| compound | symmetry | system | functional | remark | result |
|---|---|---|---|---|---|
| aqueous-phase ligand exchange [Fe(C₆H₄O₂)(H₂O)₄] + C₆H₄O₂²⁻ → [Fe(C₆H₄O₂)₂]²⁻ + 4 H₂O | - | ligand, in any protonation state: catecholate | ωB97M-V/SMD//B3LYP-D4 with no outer waters | this method missed its lab check; the method's mean absolute error on like measurements is 9.3 log units | log10 of the complex formation constant at 25 °C 20.0; standard-state reaction Gibbs free energy (25 °C) -114.3 kJ mol⁻¹ |
| single Ta adatom on one-layer WS₂ | - | - | r2SCAN+rVV10 | - | closest S separation at the diffusion saddle point (lowest-barrier hop) 2.50 Å; transition-state height above the clean surface's topmost atom, for the lowest-barrier hop 1.80 Å; q_Bader at the saddle point of the easiest hop 0.73 e; adatom spin moment magnitude (Hirshfeld) at the lowest-barrier hopping saddle point 3.40 μB |
| second transition state in the aqueous oxidation of the Si-H bond of SiH2(OH)-H by H2O2 | - | 3 further explicit waters, etchant at 1 mol/L, multistep oxidation; at this point: H-O forms, Si-H breaks, O-O breaks and H transfer | B3LYP-D4/C-PCM | - | Si–H distance to the leaving group 1.573 Å; abs(ν_imag) 545 cm⁻¹ |
| amorphous InGaZnO_x (In/Ga/Zn molar ratio 1/1/2) | - | O atom (of a hydroxyl; neighbours Ga at 1.90 Å (which has 4 O), Zn at 2.07 Å (5 O); H at 0.978 Å; 0.98 Å from the defect) at interstitial H (charge +1; as a hydroxyl; nearest metals Ga at 2.4 Å, Zn at 2.6 Å, Zn at 2.8 Å, Ga at 2.8 Å and In at 3.0 Å), smeared by 1 eV, energy axis anchored to the peak position measured for ZnO | r2SCAN with a full core hole | not checked against measurements; a learned potential made the glass | σ_peak of the O K-edge absorption (single peak) 1.80 Mb |
| amorphous In-Zn oxide (In:Zn = 2:1) | - | O atom (bonded to 3 In at 2.07 to 2.08 Å), defect-free, quenched sample 5 | HSE06 on r2SCAN geometries | such values missed their lab check; a learned potential made the glass | ¹⁷O quadrupole coupling constant (C_Q) 3.67 MHz |
| wurtzite AlN | P63mc | Ga on Al's site next to a vacancy of Al, net spin 2 μB at charge +1 and 3 μB at charge 0 | HISS | may be a broken-symmetry spin state; such values missed their lab check | 0 K emission peak width (FWHM) for capture of a VBM hole by the 0 charge state 0.58 eV |
| amorphous indium zinc oxide with an atomic In:Zn ratio of 1:3 | - | O atom (bonded to 1 In and 3 Zn; 2.93 Å from the defect) at an O vacancy holding two H (charge +2; as one H on metal and a hydroxyl; the missing O was bonded to 4 Zn; nearest metals Zn at 1.9 Å, Zn at 1.9 Å, Zn at 2.1 Å, Zn at 3.2 Å and Zn at 3.4 Å) | r2SCAN meta-GGA | not checked against measurements; a learned potential made the glass; without the cell's charged background, about 0.2 eV higher per unit of positive charge; with the core hole its sign may differ | O 1s binding energy shift without final-state effects, relative to the O average in the defect-free film 0.62 eV; initial-state ΔBE(O 1s) vs. the same atom without the defect 0.40 eV |
| a single Ru adatom at an A step (with a square microfacet) of Os(0001) | - | - | DFT (PBEsol) | - | adsorption energy difference between the foot of the step and the terrace (step minus terrace, negative if the step is favored) -1.475 eV |
| amorphous gallium zinc oxide with an atomic Ga:Zn ratio of 5:1 | - | Ga atom (bonded to 5 O at 1.87 to 1.97 Å), quenched structure 6, no defects | r2SCAN meta-GGA | such values missed their lab check; a learned potential made the glass | quadrupole interaction constant C_Q of the ⁷¹Ga nucleus 12.2 MHz; η (EFG) 0.51 |
| diamond(111), with one H on each top C atom, after adsorbing 2.3 HF per nm² | - | removal of one surface atom as CF2(g), A = 0.88 nm² per surface cell | RPBE//r2SCAN+rVV10 | not checked against measurements; a rebuilt layer, which a real surface needn't reach; an upper bound | energy of removal at the most favourable site found, using surface ligands where any are needed 5.43 eV |
| aqueous-phase rupture of the Si–O linkage by H2O, facilitated by H₃PO₄, in aluminum silicate modeled as the cluster Si(OH)₃-OAl(OH)₂(H₂O) | - | plus 3 explicit H2O, etchant conc. 1 M, proceeding associatively | r2SCAN-D4/SMD//B3LYP-D4 | this method missed its lab check; includes the metal's uptake of water; the metal may hold too few waters; forms with a further bridge, which can be much lower, were left out | ΔG_RC relative to isolated reactants (T = 25 °C) -41.1 kJ mol⁻¹; Gibbs free energy difference ΔG at 25 °C of transition state 1 (Si-O formation accompanied by H transfer) with respect to the sum of the isolated reactants 27.1 kJ mol⁻¹; relative Gibbs energy of intermediate 1 (adduct, 25 °C, separated reactants = 0) 23.6 kJ mol⁻¹; relative Gibbs energy of TS2 (hydrogen transfer, 25 °C, separated reactants as zero) 36.8 kJ mol⁻¹; ΔG(IM2) relative to isolated reactants (adduct, T = 25 °C) 12.3 kJ mol⁻¹; relative Gibbs energy of TS3 (Si-O scission, 25 °C, separated reactants = 0) 21.2 kJ mol⁻¹ |
| near-interface N_O in an a-Al₂O₃/a-InGaZn₄O₇ stack | - | in the amorphous Al₂O₃, 0.3 Å away from interface 1 | r2SCAN meta-GGA | one site in one model; the glass itself may hold the carrier; the same calculation in HSE06 missed its lab check | (+1/-1) charge transition level above the VBM of amorphous InGaZn₄O₇ 0.34 eV |
| H₃O⁺-mediated Cd–Te bond hydrolysis in Cd(OH)(H₂O)₂–TeH (CdTe cluster model) in aqueous solution | - | hydrolytic pathway, 1 M etchant, 3 added explicit waters | PBE0-D3(BJ)/SMD//B3LYP-D4 | this method missed its lab check; the metal has fewer neighbors than in many solids, so may react far more easily than its film; the metal may hold too few waters; ωB97M-V's barriers on metals are below measured ones | Gibbs free energy barrier at 25 °C (largest rise from the reactants or any preceding minimum) 64.1 kJ mol⁻¹; log10 of the reaction rate per bond in 1/s from the Eyring equation at 25 °C with 1 M etchant 1.6 |
| baddeleyite (zirconia) | - | fluorine replacing oxygen paired with niobium replacing zirconium, charge +1, spin 1/2, on the O site with 3 Zr at a mean 2.09 Å, about C1 symmetry, nucleus: F with 2 Zr at 2.15 to 2.28 Å and 1 Nb at 2.23 Å, part of the defect, 2.23 Å from the atom with the most spin | HSE06 hybrid DFT | in a test radical the isotropic part was over 25% off the all-electron value | isotropic ¹⁹F hyperfine coupling constant 5.14 MHz; anisotropic hf coupling A_aniso of ¹⁹F (A∥ = A_iso + 2A_aniso) 22.3 MHz |
| step H₂O* + F* → HF* + OH* on Ru(0001) with a preadsorbed F coverage of 11.8 nm⁻² | - | lateral cell area: 1.02 nm² | rev-vdW-DF2 | this method missed its lab check on clean surfaces' barriers | reaction barrier referenced to the separately adsorbed reactants 1.01 eV |
| A-lanthanum oxide | - | nitrogen replacing oxygen, total magnetic moment 1 μB for q = +6 and 0 μB for q = +5, metastable configuration at q = +5 | r2SCAN meta-GGA | it has rearranged away from the named sites; one charge is never the lowest (negative U); an unsure charge correction; one charge would lose its carrier to a band; such energies were too low in their lab check | vertical emission energy for radiative electron capture at charge state +6 2.88 eV |
| BF₂/Rh(100) | - | - | rev-vdW-DF2 | this method missed its lab check | energy of formation from HF(g), BH₃(g) and H₂(g) -3.68 eV |
| MoOCl adsorbate on the silicon-terminated (110) face of Mo₃Si already covered by 14.8 additional silicon atoms per square nanometer | - | lateral cell area: 1.35 nm² | rev-vdW-DF2 | an adsorbed state may be short-lived; the layer has a lower arrangement that the search missed | shortest Mo-Si distance (adsorbate Mo, surface Si) 2.44 Å; shortest bond from adsorbate Mo to surface Mo 3.25 Å; shortest O-Si distance (adsorbate O, surface Si) 1.62 Å; intra-adsorbate Mo–Cl bond length 2.34 Å; intra-adsorbate Mo–O bond length 2.13 Å |
| Si vacancy with added 4 H near the interface of pseudomorphic Si0.5Ge0.5 on Si(001) | - | at a depth of 3.4 Å in the Si from interface 1 | HISS | one site in one model; the defect moves or rebonds away from this site; not checked against measurements | E_b relative to 4 isolated H atoms (E_b > 0 if bound), E_F at midgap of Si₀.₅Ge₀.₅ 12.78 eV |
| individual Ga atom on the (110) surface of Cu | - | - | r2SCAN+rVV10 | this method missed its lab check on metal adatoms | adatom adsorption energy E_ads (gas-phase atom as zero, negative if bound) -3.654 eV |
| first intermediate in the aqueous cleavage of the Si-O bond of Si(OH)F2-OH by F⁻ with NH4⁺ | - | 3 further explicit waters, etchant at 1 mol/L, its parts already together, associative path; at this point: adduct | ωB97M-V/SMD//B3LYP-D4 | - | Wiberg bond order between the central Si and the leaving O 0.68; central Si atomic charge (IAO) 2.00 e; IAO charge q(O) of the leaving atom -0.88 e |
| silicon carbide | P6₃mc | WZ, (0001)[21̄1̄0] shear loading, other σ_ij = 0 | RPBE | - | true stress in shear at 21% strain 26.5 GPa; true stress in shear at 24.5% strain 28.9 GPa; true stress in shear at 28% strain 30.6 GPa; true stress in shear at 31.5% strain 31.2 GPa; true stress in shear at 35% strain 30.7 GPa; true stress in shear at 38.5% strain 28.0 GPa |
| HfZrO4 | Pc | vacancy of O next to a vacancy of O, on the O site with 2 Hf + 1 Zr neighbours at a mean 2.11 Å and the O site with 2 Hf + 2 Zr neighbours at a mean 2.19 Å, net spin 1 μB at charge +3 and 0 μB at charge +2, in a metastable form at charge +3 | r2SCAN meta-GGA | one charge is never the lowest (negative U); the pair isn't bound at some charges; this method missed its lab check | trap level E_t − E_v (3+/2+) 2.80 eV; trap depth E_c − E_t (3+/2+) 1.66 eV |
| a single Co adatom on Mo(211) | - | - | transition-state theory on r2SCAN+rVV10 | this method missed its lab check on barriers; functionals disagree on its spin; the slab's magnetism may be an artefact | per-path rate constant for hopping in the lowest-barrier direction at 25 °C 470000 s⁻¹; per-path rate constant for hopping in the lowest-barrier direction at 100 °C 1e+07 s⁻¹; per-path rate constant for hopping in the lowest-barrier direction at 250 °C 3.5e+08 s⁻¹; per-path rate constant for hopping in the lowest-barrier direction at 400 °C 2.5e+09 s⁻¹ |
| H₃O⁺-mediated Si–O bond hydrolysis in Si(OH)₃–OSi(OH)₃ (SiO₂ cluster model) in aqueous solution | - | plus 6 explicit H2O, etchant conc. 1 M, proceeding associatively | ωB97M-V/SMD//B3LYP-D4 | this method missed its lab check; probably too high, as the hydronium must stay beside the bond | ΔG_RC relative to isolated reactants (T = 25 °C) 10.1 kJ mol⁻¹; G(adduct intermediate) − G(separated reactants) at 25 °C 55.4 kJ mol⁻¹; free energy at 25 °C of the transition state TS2 for Si–O cleavage with 2-fold H transfer relative to the reactants at infinite separation 75.9 kJ mol⁻¹; G(product complex) − G(separated reactants) at 25 °C 29.6 kJ mol⁻¹ |
| surface decomposition of W(C₆H₆)* to W* + C₆H₆* over W(110) | - | - | r2SCAN+rVV10//rev-vdW-DF2 | this method puts whole depositions too far uphill; an adsorbate's ring lies on the surface, and has nearly left its metal | reaction energy with each species adsorbed separately -0.08 eV |
| reaction HI* → H* + I* on Co/Si-terminated CoSi(100) precovered with 6.0 I per nm² | - | lateral cell area: 1.17 nm² | rev-vdW-DF2 | this method missed its lab check on clean surfaces' barriers | activation energy from the adsorbed reactant 0.63 eV; reverse activation barrier from the separately adsorbed products 0.75 eV; apparent activation energy relative to the gas-phase reactant 0.32 eV |
| GaSb (F-43m) with Te on 3.12% of the Sb sites (5.5×10²⁰ cm⁻³) | - | periodic array of neutral dopants, at the undoped r2SCAN+rVV10 lattice, no spin-orbit coupling | TASK on r2SCAN geometries | the same calculation in HSE06 missed its lab check; the sampled k-points may miss some valleys | optical gap widening in a charged cell of the undoped host with as many extra electrons and a uniform positive background 0.597 eV; optical mass m_opt with the donors replaced by host atoms and jellium at the same free-electron count 0.175 m0; unscreened plasma frequency of the undoped host with the same number of electrons in a jellium background 2.08 eV |
| wurtzite zinc oxide | P6₃mc | tellurium replacing oxygen, most favourable atomic arrangement for each defect charge | r2SCAN meta-GGA | not checked against measurements | lowest eigenvalue of the elastic dipole tensor in charge state 0 (positive for lattice expansion) 19.7 eV; middle principal value of the elastic dipole tensor P_ij at q = 0 (positive = expands the crystal) 19.7 eV; maximum eigenvalue of the elastic dipole tensor P_ij for q = 0 (positive = expansive) 19.8 eV |
| ferroelectric o-phase (Pca21) HfO₂ (001) layer between two grounded Ti-terminated TiN (111) contacts | - | 8 cation planes thick, rock-salt TiN strained to fit the film, abrupt single-domain model, polarization counted from cubic fluorite, with 1/2 O removed and 1/2 N added for each outermost cation at its top interface, at the bottom electrode | spin-polarized r2SCAN+rVV10 on geometries relaxed without spin | the same calculation in r2SCAN+rVV10 missed its lab check; a band edge is near the Fermi level in r2SCAN+rVV10, so carriers may spill into the film; electrons in the film probably pin an interface's barrier; includes any change in the interface's bonding | ferroelectric modulation of the electron barrier height (polarisation away from minus towards the electrode) -0.28 eV |
| vacant N site near the interface of Si₃N₄ on both polar faces of GaN | - | depth 1.4 Å in the GaN, Ga-polar (0001) face against Si₃N₄, interface 1 | HISS | one site in one model; the same calculation in HSE06 missed its lab check | thermodynamic charge transition level ε(+3/+1) referenced to the GaN valence band maximum 0.86 eV; thermodynamic charge transition level ε(+1/0) referenced to the GaN valence band maximum 3.54 eV |
| a free-standing (010) film of 6 cation layers cut from antipolar orthorhombic (Pbca) HfO2 | - | indexed on a 10.0 × 5.2 × 5.0 Å cell, with 2 HF taken up on each face per 50 Å² cell | r2SCAN+rVV10 | the same calculation in HSE06 missed its lab check; sensitive to the arrangement of H; the k-mesh can miss a band edge | IP (bulk VBM, average of both sides) 7.86 eV |